Simulation summary

Calculations on LiTl (100) [Pm-3m] on a hexaindium heptasulfide (001) [P2_1/m] substrate with r2SCAN+rVV10 yield a minimum atom–atom distance between film and substrate of 2.35 Å and a potential step due to the interface dipole of -2.07 eV.
With r2SCAN+rVV10, we obtain for a gallium selenide/WTeS van der Waals heterostructure an adhesion energy of 14.9 meV/Å^2, an interface spacing of 3.46 Å and an interface dipole barrier of -0.0572 eV.
Calculations on Co2FeGa (100) [Fm-3m] on a CuAl (001) [C2/m] substrate with r2SCAN+rVV10 yield a work of separation of 4.79 J/m2, a minimum atom–atom distance between film and substrate of 2.34 Å and a work function of Co2FeGa minus that of CuAl of 0.231 eV.
Calculations on Sr3Ti2O7 (001) [I4/mmm] on a silicon (100) [Fd-3m] substrate, lattice match 2 with r2SCAN+rVV10 yield a minimum atom–atom distance between film and substrate of 1.68 Å and a potential step due to the interface dipole of -3.61 eV.
With r2SCAN+rVV10 with HSE06 band edges, we obtain for monolayer bismuth oxyiodide supported on cobalt (10-10) (remark: this method failed a lab check: a barrier's change between two contacts, against spectra) a barrier height ΦBn of -0.552 eV and a barrier height ΦBp of 2.61 eV.
Calculations on Ti3AlN (100) [Pm-3m] on a lithium telluride (111) [Fm-3m] substrate, lattice match 2 with r2SCAN+rVV10 (remark: this method failed a lab check: work of separation) yield a work of separation of 0.820 J/m2.
With r2SCAN+rVV10 with HSE06 band edges, we obtain for NbIr (100) [P4/mmm] deposited on lanthanum oxide (01-11) [P-3m1] (remark: this method failed a lab check: a barrier's change between two metals on one substrate) a barrier height ΦBn of 1.25 eV and a barrier height ΦBp of 4.03 eV.
With r2SCAN+U, we obtain for tetragonal GeNiO6Te (space group P4_2nm, no. 102) an E_f of -1.46 eV per atom.
Calculations on the lanthanum aluminate (110) [Pm-3m]/gallium phosphide (110) [F-43m] heterojunction with r2SCAN+rVV10 with HSE06 band edges yield a valence band offset ΔEv (positive if lower in GaP) of -3.41 eV and a conduction band offset ΔEc (positive if lower in GaP) of -0.751 eV.
Calculations on I-42d CuGaTe2(103) on Fd-3m Si(100) with r2SCAN+rVV10 yield a minimum atom–atom distance between film and substrate of 2.32 Å and a potential step due to the interface dipole of 0.454 eV.
With r2SCAN+rVV10, we obtain for bilayer BiOCl (remark: this method failed a lab check: normal stiffness) a normal interface stiffness (Knn) of 73.2 GPa/nm.
Calculations on cubic AsCa3I3 (space group I4_132, no. 214) with DD-r2SCANH with spin-orbit coupling yield an Eg^dir − Eg (DD-r2SCANH) of 0.00 eV.
With r2SCAN+rVV10 with HSE06 band edges, we obtain for niobium phosphide (001) [I4_1md] deposited on lithium peroxide (10-12) [P6_3/mmc] (remark: this method failed a lab check: a barrier's change between two metals on one substrate) a barrier height ΦBn of 1.26 eV and a barrier height ΦBp of 3.10 eV.
Calculations on the dicalcium silicate (110) [Pnma]/bismuth vanadate (110) [C2/c] heterojunction with r2SCAN+rVV10 with HSE06 band edges yield a valence band offset ΔEv (positive if lower in BiVO4) of 0.541 eV and a conduction band offset ΔEc (positive if lower in BiVO4) of 3.33 eV.
Calculations on the GaAs1−xPx (x = 0.125)/AlxGa1−xAs (x = 0.25) interface, pseudomorphic on GaAs(001) with HSE06 with spin–orbit coupling yield a conduction band offset ΔEc (positive if lower in GaAs0.875P0.125) of 0.111 eV, a valence band offset ΔEv (positive if lower in Al0.25Ga0.75As) of 0.112 eV, a calculated band gap of GaAs0.875P0.125 of 1.40 eV and a calculated band gap of Al0.25Ga0.75As of 1.62 eV.
With r²SCAN, we obtain for ruthenium in platinum at 900 K a free energy change per solute atom on segregation from the bulk to grain boundaries of 0.082 eV, a most negative segregation energy of -0.165 eV and a ΔV per solute atom of -1.81 Å³.
With r2SCAN+rVV10 with HSE06 band edges, we obtain for the HZO (001) [P2_1] [ferroelectric hafnia (100)]/dicalcium stannide (001) [Pnma] heterojunction, lattice match 2 a valence band offset ΔEv (positive if lower in Ca2Sn) of -5.28 eV and a conduction band offset ΔEc (positive if lower in Ca2Sn) of 0.0639 eV.
With r2SCAN+rVV10, we obtain for Im-3m Mo(110) on Pm-3m TiRu(110) a work of separation of 6.12 J/m2, a minimum atom–atom distance between film and substrate of 2.70 Å and a work function of Mo minus that of TiRu of 0.209 eV.
With r2SCAN+rVV10, we obtain for strontium stannate (010) [Pnma] on a ruthenium disulfide (100) [Pa-3] substrate a work of separation of 1.41 J/m2, a minimum atom–atom distance between film and substrate of 2.49 Å and a potential step due to the interface dipole of 0.138 eV.
With r2SCAN+rVV10, we obtain for barium peroxide (001) [I4/mmm] on a cadmium oxide (100) [Fm-3m] substrate a work of separation of 0.599 J/m2, a minimum atom–atom distance between film and substrate of 2.70 Å and a potential step due to the interface dipole of -0.424 eV.
Calculations on the sodium hydride (100) [Fm-3m]/silicon (111) [Fd-3m] heterojunction, lattice match 2 with r2SCAN+rVV10 with HSE06 band edges yield a valence band offset ΔEv (positive if lower in Si) of -2.44 eV and a conduction band offset ΔEc (positive if lower in Si) of 1.34 eV.
With r2SCAN+rVV10 with HSE06 band edges, we obtain for the samarium oxysulfide (0001) [P-3m1]/aluminum phosphide (111)B [F-43m] heterojunction, lattice match 3 (remark: 4f levels left out) a valence band offset ΔEv (positive if lower in AlP) of -0.613 eV and a conduction band offset ΔEc (positive if lower in AlP) of 1.05 eV.
With r2SCAN+rVV10 with HSE06 band edges, we obtain for the tellurium (10-10) [P3_121]/BaMg2P2 (0001) [P-3m1] heterojunction a valence band offset ΔEv (positive if lower in BaMg2P2) of 0.489 eV and a conduction band offset ΔEc (positive if lower in BaMg2P2) of -0.855 eV.
Calculations on the a-Al0.5P0.5O1.22N0.52/gallium nitride interface with r²SCAN (remark: a learned potential made the glass) yield a density ρ of the insulating film of 2.44 g/cc and a gate dielectric optical permittivity ε_opt of 2.58.